First-principles data

CuGe3Rh2Sr2 (Amm2) by DFT (r2SCAN) → number of electrons in occupied 4d states per Rh atom 8.4, centroid of the occupied Rh 4d PDOS (EF = 0) -2.89 eV, number of electrons in occupied 3d states per Cu atom 9.8, centroid of the occupied Cu 3d PDOS (EF = 0) -3.19 eV, number of electrons in occupied 4s states per Ge atom 1.5, centroid of the occupied Ge 4s PDOS (EF = 0) -8.91 eV
CoIrLa6Sn2 (C2/m) by DFT (r2SCAN) → unscreened Drude ħω_p 3.00 eV, smallest eigenvalue of the unscreened plasma frequency tensor 2.37 eV, lowest plasmon energy ħω_pl 11.15 eV, solar energy absorption of an opaque layer 48 %, VLT (10 nm film) 23 %, hyperbolic bandwidth 0.00 eV
SrAg6Ga4 (P-6m2) by DFT (r2SCAN) → L* value 87, redness (a*) 2, b* coordinate in CIELAB colour space 5, CIELAB chroma C* 6
Br6ClRb (P1) by r2SCAN with spin–orbit coupling → VB spin splitting 71 meV, SOC-induced conduction-band spin splitting 16 meV
K3O6Os2Rb (P-3) by r2SCAN shifted to the HSE06 gap → ordinary index no at 589 nm (E ⊥ c) 1.80, refractive index n in the crystallographic c direction at λ = 589 nm 1.70
PSc2Te (R-3m) by DFT (r2SCAN) → Sc 3d PDOS at EF (states/eV/Sc atom) 0.76, P 3p PDOS at EF (states/eV/P atom) 0.053, Te 5s PDOS at EF (states/eV/Te atom) 0.005, Te 5p PDOS at EF (states/eV/Te atom) 0.083
EuFrO2 (P6_3/mmc) by DFT (r2SCAN) → conduction-band effective mass 4.20 m₀
C6H8FeKN3O10 (P2/c) by r2SCAN+U+rVV10 → energy above the convex hull 115 meV atom⁻¹, calculated density 2.12 g cm⁻³
RbLiLa2S4 (Cmcm) by r2SCAN+rVV10 → ΔE(VB1–VB2) 0.00 eV
GeNb3Si2Ti3 (P-62m) by DFT (r2SCAN) → absorption cross section per particle volume (C_abs/V) for a small sphere immersed in water, 400 to 700 nm 14 μm²/μm³, absorption cross section per particle volume (C_abs/V) for a small sphere immersed in water, 700 to 1350 nm 3.5 μm²/μm³
PdSn (Pnma) by DFT (r2SCAN) → ρλ along the worst axis 22.0 ×10⁻¹⁶ Ω m²
Br12Sn3Tl5 (P-62m) by r2SCAN+rVV10 → number of electrons in occupied 6s states per Tl atom 2.0, centroid of the occupied Tl 6s PDOS (EF = 0) -3.89 eV, number of electrons in occupied 6p states per Tl atom 0.8, number of electrons in occupied 5s states per Sn atom 1.9, centroid of the occupied Sn 5s PDOS (EF = 0) -5.22 eV, number of electrons in occupied 5p states per Sn atom 1.5
Mg14ScZr (P4/mmm) by DFT (r2SCAN) → reflectance (λ = 450 nm) 69 %, reflectance (λ = 550 nm) 71 %, reflectance (λ = 633 nm) 75 %, reflectance (λ = 650 nm) 74 %
BaCoO5Ru (P-1) by r2SCAN+U → energy above the convex hull 61 meV atom⁻¹, calculated density 6.03 g cm⁻³
CuNZr2 (Cmcm) by DFT (r2SCAN) → number of electrons in occupied 4d states per Zr atom 2.8, centroid of the occupied Zr 4d PDOS (EF = 0) -2.64 eV, number of electrons in occupied 3d states per Cu atom 9.7, centroid of the occupied Cu 3d PDOS (EF = 0) -3.23 eV, number of electrons in occupied 2p states per N atom 4.1, centroid of the occupied N 2p PDOS (EF = 0) -5.14 eV
Mg14MnNiO16 (P4/mmm) by r2SCAN+U → number of electrons in occupied 3d states per Ni atom 8.2, DOS-weighted average of E − E_VBM over occupied Ni 3d states -4.05 eV, number of electrons in occupied 3d states per Mn atom 5.2, DOS-weighted average of E − E_VBM over occupied Mn 3d states -2.58 eV, number of electrons in occupied 2p states per O atom 5.5, DOS-weighted average of E − E_VBM over occupied O 2p states -3.97 eV